First-principles data

1. unsupported (101) thin film of I41/amd anatase TiO2 with a thickness of 4 metal-atom layers, bare: HSE06 on r2SCAN+rVV10 geometries (remark: not checked against measurements; these methods wrongly put other TiO2 phases below rutile) energy relative to the bulk rutile (P42/mnm) phase 85.6 meV per cation, energy of the crystal that it was cut from relative to the bulk rutile (P42/mnm) phase -91.7 meV per cation